First-principles data

Q: What does PBEsol give for NaCaAsO4 [#82]?
A: The Hill shear modulus is 14.04 GPa, the Young's modulus (Voigt–Reuss–Hill average) is 37.19 GPa, the C11 is 44.25 GPa, the C12 is 27.89 GPa and the C13 is 27.47 GPa.

Q: What does PBEsol give for MgInAlSe4 [#82]?
A: The Hill shear modulus is 15.76 GPa, the Young's modulus (Voigt–Reuss–Hill average) is 40.51 GPa, the C11 is 44.67 GPa, the C12 is 19.78 GPa and the C13 is 28.01 GPa.

Task: estimate the PET-OMAD-S (machine-learned potential) result for Zr4CuGa [#97].
Answer: Hill shear modulus 30.36 GPa, Young's modulus (Voigt–Reuss–Hill average) 82.73 GPa, C11 148.7 GPa, C12 67.42 GPa, C13 83.45 GPa and C33 137.6 GPa

Task: estimate the PET-OMat-S (machine-learned potential) result for Ga4Al2P3As3 [#115].
Answer: Hill shear modulus 43.13 GPa, Young's modulus (Voigt–Reuss–Hill average) 107.0 GPa, C11 133.7 GPa, C12 24.08 GPa, C13 48.78 GPa and C33 108.8 GPa

Task: estimate the PET-OMAD-S (machine-learned potential) result for Hf2MoPd [Fm-3m].
Answer: Hill shear modulus 64.06 GPa, Young's modulus (Voigt–Reuss–Hill average) 169.6 GPa, C11 239.7 GPa, C12 120.3 GPa, C44 67.15 GPa and polycrystalline Poisson's ratio ν (Hill average) 0.324

Q: What does PBEsol give for Li2NaInCl6 [#146]?
A: The Hill shear modulus is 11.96 GPa, the Young's modulus (Voigt–Reuss–Hill average) is 31.20 GPa, the C11 is 43.42 GPa, the C12 is 19.91 GPa and the C13 is 16.88 GPa.

Task: estimate the PET-OMAD-S (machine-learned potential) result for VAl5 [#182].
Answer: Hill shear modulus 79.24 GPa, Young's modulus (Voigt–Reuss–Hill average) 194.7 GPa, C11 208.7 GPa, C12 65.23 GPa, C13 75.00 GPa and C33 228.9 GPa

Task: estimate the PET-OMat-S+D3(BJ) (machine-learned potential) result for Sc4SeS3Cl4 [#42].
Answer: Hill shear modulus 22.06 GPa, Young's modulus (Voigt–Reuss–Hill average) 53.55 GPa, highest phonon frequency at q = 0 for the cell used in the calculation 339.1 1/cm, ΔE_mix vs. Pmmn ScSCl and Pmmn ScSeCl 3.489 meV per atom and polycrystalline Poisson's ratio ν (Hill average) 0.214

Task: estimate the PBEsol result for SrCaNBr [#10].
Answer: Hill shear modulus 33.38 GPa, Young's modulus (Voigt–Reuss–Hill average) 83.12 GPa, highest phonon frequency at q = 0 for the cell used in the calculation 431.1 1/cm, ΔE_mix vs. R-3m Sr2NBr and R-3m Ca2NBr 24.90 meV per atom, polycrystalline Poisson's ratio ν (Hill average) 0.245 and polycrystalline longitudinal sound velocity 4.868 km s⁻¹

Task: estimate the PBEsol result for Ba4Hf3PbO12 [P4/mmm].
Answer: Hill shear modulus 94.92 GPa, Young's modulus (Voigt–Reuss–Hill average) 236.8 GPa, polycrystalline Poisson's ratio ν (Hill average) 0.248, polycrystalline longitudinal sound velocity 5.801 km s⁻¹ and transverse acoustic velocity v_T in polycrystalline form 3.360 km s⁻¹

Q: What does PET-OMat-S (machine-learned potential) give for LaFe2SbAs [#63]?
A: The Hill shear modulus is 48.72 GPa, the Young's modulus (Voigt–Reuss–Hill average) is 124.9 GPa, the polycrystalline Poisson's ratio ν (Hill average) is 0.282, the polycrystalline longitudinal sound velocity is 4.522 km s⁻¹, the transverse acoustic velocity v_T in polycrystalline form is 2.493 km s⁻¹ and the Debye temperature from elastic wave velocities is 310.2 K.

Task: estimate the PET-OMAD-S (machine-learned potential) result for W2Al2S5O3 [#1].
Answer: Hill shear modulus 56.21 GPa, Young's modulus (Voigt–Reuss–Hill average) 146.3 GPa, highest phonon frequency at q = 0 for the cell used in the calculation 808.9 1/cm, ΔE_mix vs. P21/c WAlO4 and P21/c WAlS4 74.97 meV per atom, polycrystalline Poisson's ratio ν (Hill average) 0.301 and polycrystalline longitudinal sound velocity 5.920 km s⁻¹

Task: estimate the MACE-MPA-0+D3(BJ) (machine-learned potential) result for ScSb3Se4S2 [#6].
Answer: Hill shear modulus 15.00 GPa, Young's modulus (Voigt–Reuss–Hill average) 38.40 GPa, highest phonon frequency at q = 0 for the cell used in the calculation 261.1 1/cm and polycrystalline Poisson's ratio ν (Hill average) 0.280

Task: estimate the vdW-DF2 result for SnPbTi2O6 [#107].
Answer: Hill shear modulus 36.42 GPa, Young's modulus (Voigt–Reuss–Hill average) 91.83 GPa, highest phonon frequency at q = 0 for the cell used in the calculation 787.5 1/cm, ΔE_mix vs. P4mm PbTiO3 and P4mm SnTiO3 -2.662 meV per atom, polycrystalline Poisson's ratio ν (Hill average) 0.261 and polycrystalline longitudinal sound velocity 4.409 km s⁻¹

Q: What does PET-MAD-S 1.6 (machine-learned potential) give for Li2TiF6 [P-31m]?
A: The Hill shear modulus is 43.22 GPa, the Young's modulus (Voigt–Reuss–Hill average) is 105.8 GPa, the C11 is 108.8 GPa, the C12 is 31.18 GPa, the C13 is 41.41 GPa and the C33 is 134.9 GPa.

Q: What does PET-OMAD-S (machine-learned potential) give for Au3Cd2 [#139] (remark: doubtful: it relaxed to a cell whose proportions differ from the given one's by over 8%)?
A: The Hill shear modulus is 18.34 GPa, the Young's modulus (Voigt–Reuss–Hill average) is 52.31 GPa, the C11 is 128.3 GPa, the C12 is 108.0 GPa, the C13 is 117.0 GPa and the C33 is 130.5 GPa.

Task: estimate the PET-OMat-S (machine-learned potential) result for Mg3Pd3In [#166].
Answer: Hill shear modulus 27.82 GPa, Young's modulus (Voigt–Reuss–Hill average) 74.86 GPa, C11 136.2 GPa, C12 65.12 GPa, C13 49.79 GPa and C33 127.1 GPa

Task: estimate the PET-MAD-S 1.6 (machine-learned potential) result for BaSrPF [#129].
Answer: Hill shear modulus 8.43 GPa, Young's modulus (Voigt–Reuss–Hill average) 23.47 GPa, C11 67.71 GPa, C12 9.13 GPa, C13 33.53 GPa and C33 40.50 GPa

Q: What does SevenNet-l3i5 (machine-learned potential) give for Ta2HfW5 [#115]?
A: The Hill shear modulus is 47.16 GPa, the Young's modulus (Voigt–Reuss–Hill average) is 133.4 GPa, the C11 is 336.1 GPa, the C12 is 228.7 GPa, the C13 is 229.1 GPa and the C33 is 298.7 GPa.

Q: What does r2SCAN give for BaAgSb [P-6m2]?
A: The Hill shear modulus is 26.32 GPa, the Young's modulus (Voigt–Reuss–Hill average) is 65.74 GPa, the C11 is 98.99 GPa, the C12 is 36.45 GPa, the C13 is 16.59 GPa and the C33 is 67.86 GPa.

Q: What does PET-MAD-S 1.6+D3(BJ) (machine-learned potential) give for FrRbKNaOBr2 [#44]?
A: The Hill shear modulus is 8.55 GPa, the Young's modulus (Voigt–Reuss–Hill average) is 21.82 GPa, the highest phonon frequency at q = 0 for the cell used in the calculation is 344.0 1/cm, the ΔE_mix vs. I4mm FrRbK2OBr2 and I4mm FrRbNa2OBr2 is -4.218 meV per atom, the polycrystalline Poisson's ratio ν (Hill average) is 0.276 and the polycrystalline longitudinal sound velocity is 2.618 km s⁻¹.

Q: What does MACE-MPA-0 (machine-learned potential) give for NbPt3 [#194]?
A: The Hill shear modulus is 99.64 GPa, the Young's modulus (Voigt–Reuss–Hill average) is 265.6 GPa, the C11 is 427.5 GPa, the C12 is 207.6 GPa, the C13 is 174.5 GPa and the C33 is 415.4 GPa.

Q: What does SG4 give for Hg4STeSe2 [#8]?
A: The Hill shear modulus is 12.70 GPa, the Young's modulus (Voigt–Reuss–Hill average) is 34.85 GPa, the highest phonon frequency at q = 0 for the cell used in the calculation is 243.0 1/cm, the polycrystalline Poisson's ratio ν (Hill average) is 0.372, the polycrystalline longitudinal sound velocity is 2.805 km s⁻¹ and the transverse acoustic velocity v_T in polycrystalline form is 1.267 km s⁻¹.

Task: estimate the PBEsol result for In2Ga3NAs4 [#160].
Answer: Hill shear modulus 35.58 GPa, Young's modulus (Voigt–Reuss–Hill average) 91.52 GPa, C11 122.7 GPa, C12 46.48 GPa, C13 39.80 GPa and C33 144.9 GPa

Task: estimate the PET-OMat-S (machine-learned potential) result for MoPt2Cu [#47].
Answer: Hill shear modulus 100.9 GPa, Young's modulus (Voigt–Reuss–Hill average) 262.4 GPa, polycrystalline Poisson's ratio ν (Hill average) 0.301, polycrystalline longitudinal sound velocity 4.761 km s⁻¹, transverse acoustic velocity v_T in polycrystalline form 2.543 km s⁻¹ and Debye temperature from elastic wave velocities 345.8 K

Task: estimate the r2SCAN result for Ba2SrSeO6 [#225].
Answer: Hill shear modulus 59.80 GPa, Young's modulus (Voigt–Reuss–Hill average) 153.4 GPa, C11 235.0 GPa, C12 58.62 GPa and C44 45.89 GPa

Q: What does rVV10 give for ordered Bi2Se0.5Te2.5 [#12]?
A: The Hill shear modulus is 19.27 GPa, the Young's modulus (Voigt–Reuss–Hill average) is 48.61 GPa, the highest phonon frequency at q = 0 for the cell used in the calculation is 137.5 1/cm and the polycrystalline Poisson's ratio ν (Hill average) is 0.261.

Task: estimate the SevenNet-l3i5 (machine-learned potential) result for CoInO4 [#14].
Answer: Hill shear modulus 41.92 GPa, Young's modulus (Voigt–Reuss–Hill average) 109.5 GPa, polycrystalline Poisson's ratio ν (Hill average) 0.307, polycrystalline longitudinal sound velocity 5.133 km s⁻¹, transverse acoustic velocity v_T in polycrystalline form 2.711 km s⁻¹ and Debye temperature from elastic wave velocities 399.3 K

Q: What does PET-OMAD-S (machine-learned potential) give for Ti2InAlC [#123]?
A: The Hill shear modulus is 73.96 GPa, the Young's modulus (Voigt–Reuss–Hill average) is 188.7 GPa, the C11 is 288.3 GPa, the C12 is 65.40 GPa, the C13 is 79.68 GPa and the C33 is 237.2 GPa.

Q: What does SevenNet-0 (machine-learned potential) give for AuBiO2 [C2/m]?
A: The Hill shear modulus is 13.65 GPa, the Young's modulus (Voigt–Reuss–Hill average) is 37.53 GPa, the polycrystalline Poisson's ratio ν (Hill average) is 0.374, the polycrystalline longitudinal sound velocity is 2.641 km s⁻¹, the transverse acoustic velocity v_T in polycrystalline form is 1.184 km s⁻¹ and the Debye temperature from elastic wave velocities is 149.9 K.

Q: What does PET-MAD-S 1.6+D3(BJ) (machine-learned potential) give for ordered InP0.75Sb0.25 [#38]?
A: The Hill shear modulus is 25.78 GPa, the Young's modulus (Voigt–Reuss–Hill average) is 67.61 GPa, the polycrystalline Poisson's ratio ν (Hill average) is 0.311, the Vickers hardness (empirical model) is 3.893 GPa, the polycrystalline longitudinal sound velocity is 4.298 km s⁻¹ and the transverse acoustic velocity v_T in polycrystalline form is 2.249 km s⁻¹.

Task: estimate the PET-OMAD-S (machine-learned potential) result for ordered YP0.25Sb0.75 [#65].
Answer: Hill shear modulus 38.06 GPa, Young's modulus (Voigt–Reuss–Hill average) 96.31 GPa, polycrystalline Poisson's ratio ν (Hill average) 0.265, polycrystalline longitudinal sound velocity 4.527 km s⁻¹, transverse acoustic velocity v_T in polycrystalline form 2.558 km s⁻¹ and Debye temperature from elastic wave velocities 282.9 K